Task: estimate the SG4 result for Zn2Cd2Se3Te [Pm].
Answer: lowest optical phonon at the zone centre (negative if imaginary) 21.09 cm⁻¹

Task: estimate the r2SCAN result for the hafnium zirconium nitride HfZrN [Cmmm, #65].
Answer: lattice constant a 7.526 Å, lattice constant b 7.667 Å, lattice constant c 3.275 Å, density 9.970 g/cm³ and mean distance to the nearest neighbour 2.243 Å

Q: What does HSE06 give for Pt7Pd intermetallic [Fm-3m, #225]?
A: The computed band gap is 0.00 eV.

Q: What does M06-SX give for B3 BeS (+2% [001] uniaxial strain)?
A: The computed band gap is 4.09 eV.
As measured, unstrained BeS (F-43m) has a band gap of 5.5 eV.